trigonal F6GeLi2 (#162); HSE06+BSE; Eb^exc of the direct-exciton ground state 2.829 eV; spectral position of the lowest-energy bright exciton 6.589 eV; BSE refractive index at 589 nm 1.514
rhombohedral zinc tin fluoride ZnSnF6 (#148); HSE06+BSE; Eb^exc of the direct-exciton ground state 1.396 eV; BSE refractive index at 589 nm 1.509
orthorhombic lanthanum aluminum tantalum oxide LaAlTa2O8 (#44); HSE06+BSE (remark: doubtful); Eb^exc of the direct-exciton ground state 0.630 eV; spectral position of the lowest-energy bright exciton 4.091 eV; BSE refractive index at 589 nm 2.230
tetragonal Br5HfIRb2 (#107); HSE06+BSE; Eb^exc of the direct-exciton ground state 1.097 eV; spectral position of the lowest-energy bright exciton 2.845 eV; BSE refractive index at 589 nm 2.152
monoclinic AlBN2 (#8), +1% biaxial strain in the (100) plane, other dimensions held; HSE06+BSE; Eb^exc of the direct-exciton ground state 0.386 eV; spectral position of the lowest-energy bright exciton 4.331 eV; BSE refractive index at 589 nm 2.338
orthorhombic tantalum oxide Ta2O5 (#65), started as Cmmm; HSE06+BSE; Eb^exc of the direct-exciton ground state 0.504 eV; BSE refractive index at 589 nm 2.347; vs experimental value: Ta2O5 (phase not stated): refractive index = 2.24 (single crystal, at 514.5 nm)
rhombohedral BBr2Cd2O3Rb (#155); HSE06+BSE; Eb^exc of the direct-exciton ground state 1.154 eV; spectral position of the lowest-energy bright exciton 3.664 eV; BSE refractive index at 589 nm 1.738
rhombohedral thallium indium chloride TlInCl3 (#146), +1.5% biaxial strain in the (0001) plane, other dimensions held; HSE06+BSE; Eb^exc of the direct-exciton ground state 0.610 eV; spectral position of the lowest-energy bright exciton 2.604 eV; BSE refractive index at 589 nm 2.422
tetragonal Br5ITl2Zr (#107); G0W0+BSE; Eb^exc of the direct-exciton ground state 1.090 eV; spectral position of the lowest-energy bright exciton 3.134 eV; BSE refractive index at 589 nm 2.155
BeO (F-43m), +2% biaxial strain in the (110) plane; HSE06+BSE; Eb^exc of the direct-exciton ground state 0.605 eV; spectral position of the lowest-energy bright exciton 8.378 eV; BSE refractive index at 589 nm 1.827; vs experimental value: unstrained BeO (hexagonal, P63mc): refractive index = 1.72 (at 589 nm); unstrained BeO (wurtzite, P63mc): exciton binding energy = 175 meV, or 0.175 eV
rhombohedral strontium manganese fluoride SrMnF6 (#166); G0W0+BSE; Eb^exc of the direct-exciton ground state 4.715 eV; spectral position of the lowest-energy bright exciton 6.160 eV; BSE refractive index at 589 nm 1.568
orthorhombic C4CuN3 (#46); HSE06+BSE; Eb^exc of the direct-exciton ground state 1.331 eV; spectral position of the lowest-energy bright exciton 3.287 eV; BSE refractive index at 589 nm 2.241